Computed values

crystal; system; method; remark; result
amorphous In-Ga-Zn oxide (In:Ga:Zn = 2:3:1); "O atom (bonded to 3 Ga; 2.64 Å from the defect) at an O vacancy with one H 3.0 Å away (charge -1; as H on metal; the missing O was bonded to 2 Ga and 1 Zn; the metals nearest to the vacant site are Zn at 1.8 Å, In at 2.0 Å, In at 2.5 Å, Ga at 3.3 Å and Ga at 3.5 Å)"; r2SCAN; "such values missed their lab check; a learned potential made the glass; metals trap two of the electrons, and in HSE06 such forms are almost never as stable as charge +1; includes a lasting rearrangement of the glass"; "¹⁷O quadrupole coupling constant (C_Q) 6.10 MHz; quadrupolar asymmetry parameter ηQ 0.28"
In2O3:I (Ia-3, [I] = 9.5×10²⁰ cm⁻³, 2.08% of O sites); periodic array of neutral dopants, at the undoped r2SCAN lattice, no spin-orbit coupling; TASK on r2SCAN geometries; not checked against measurements; "energy of the lowest VBM-derived level in the doped crystal relative to the undoped VBM -0.168 eV; spectral weight (SW) of the lowest of the levels split from the top of the valence band 25 %; ΔE on doping of the 2nd-lowest split VBM level -0.055 eV; share of the valence-band-edge spectral weight in the second-lowest split level 13 %; shift on doping of the third-lowest level of the split valence band edge -0.004 eV; percentage spectral weight of the third-lowest split VBM level 50 %"